When a C atom (bonded to 3 H and C; one of 2 alike) of intact adsorbed acetylacetone (enol) on bare TiN (100) substrate (areal coverage of 0.86 per square nanometer) is calculated with r2SCAN ΔSCF on r2SCAN+rVV10 geometries (remark: not checked against measurements), the initial-state part of the C 1s shift (relative to C bonded to 3 H and C in gaseous Hacac, a mean over 2 such atoms, after adding the adsorbate-free surface's work function) is -1.00 eV.

When I_S-doped cubic ZnS (F-43m) at 3.12% S-site occupancy (8.0×10^20 cm^-3) (periodic dopants in the neutral charge state, lattice vectors of the r2SCAN-relaxed undoped host, spin-orbit effects omitted) is calculated with LAK on r2SCAN geometries (remark: the same calculation in HSE06 missed its lab check), the calculated bandgap shift upon doping, measured between the host-like band edges is -0.001 eV.

We ran r2SCAN+rVV10 on a gain peak (mostly the bend of CH bonded to two C and Ru) in the infrared difference spectrum (after less before, reacting groups only, field normal to the surface, 20 cm-1 line width) of the step Cu(acac)2 → Cu(acac)* + acac* on pristine Ru(0001) (1.0 nm² per periodic cell) (remark: not checked against measurements; the product may have lower forms) and found that its gain in integrated IR intensity per cell, taken as that of one line of matching height is 13 km/mol.

When the band of the bend of OH bonded to Hf and Si (the lower in wavenumber of 2 such; one mode per cell) at the reacting site before the step Hf-O-H* + GaMe3 → Hf-O-GaMe2* + CH4 (earlier: HfCl4 binds at O-H and loses Cl as HCl, then H2O replaces the grafted group's Cl with OH, releasing HCl (three times)) on Q³ α-cristobalite SiO2(101) surface (4.9 SiOH nm⁻²) (1.6 nm² per periodic cell) is calculated with DFT-PBEsol (remark: such values missed their lab check in r2SCAN+rVV10; less sure, as it couples to atoms that were held), the ν̃_harm is 546 cm⁻¹.

When TiF2* + H* → TiF* + HF* over Si/Ti-terminated C54-TiSi2(131), axes labelled so that a < b < c is calculated with rev-vdW-DF2 (remark: this method missed its lab check), the activation energy relative to the separately adsorbed reactants is 2.69 eV.

We ran DFT-PBEsol on the band of the Ga-O stretch of OH bonded to Ga (the higher in wavenumber of 2 such; one mode per cell) at the reacting site after the step O-ZrCl3* + H2O → O-ZrCl2(OH)* + HCl (earlier: ZrCl4 binds at O-H and loses Cl as HCl) on amorphous InGaZnO4 with a surface OH density of 6.9 nm⁻² (1.2 nm² per periodic cell) (remark: not checked against measurements; one small patch, and a learned potential made the glass; other bonds also changed, which the equation doesn't show; the product may have lower forms; rough, from few k-points) and found that its infrared intensity per cell, sum of the two in-plane polarizations is 250 km/mol.

When MoF6 adsorbed on aminated monoclinic HfO2(001), with 3.8 bridging NH2 and 3.8 bridging OH per nm² (adsorbed as the whole molecule, 0.95 per square nanometre) is calculated with r2SCAN+rVV10 (remark: the surface is metastable, as it has a lower form; at best metastable, as a reacted form is lower in r2SCAN+rVV10), the shortest F-Hf bond length between adsorbate and surface is 2.17 Å, the shortest Mo-O bond length between adsorbate and surface is 1.87 Å, the length of the shortest O-H···F H-bond, measured from the surface H atom to the acceptor is 1.75 Å and the maximum adsorption-induced Mo–F bond length change is 0.261 Å.

When a metal with a share of the trapped electrons at an O vacancy holding one H (charge -1; with two electrons trapped on metals) in amorphous In-Ga-Zn-O (In:Ga:Zn = 1:2:1) is calculated with DFT (r2SCAN) (remark: such values missed their lab check, which had only other elements; a learned potential made the glass; some sites may ionize in a larger cell; some sites aren't minima in HSE06; some sites include a lasting rearrangement of the glass; most sites are probably less stable than at charge +1), the site-averaged magnitude of C_Q for ¹¹⁵In (22 sites with In in that position) is 311 MHz, the ¹¹⁵In C_Q magnitude (min. of 22 In sites) is 108 MHz, the ¹¹⁵In quadrupole coupling e²qQ/h (C_Q), largest magnitude among 22 sites occupied by In is 486 MHz, the standard deviation (1σ) of the magnitude of the ¹¹⁵In quadrupolar coupling constant C_Q over 22 In sites is 84 MHz, the absolute value of C_Q(¹¹⁵In), averaged over the 3 sites with 3-fold oxygen coordination is 279 MHz and the absolute value of C_Q(¹¹⁵In), averaged over the 13 sites with 4-fold oxygen coordination is 343 MHz.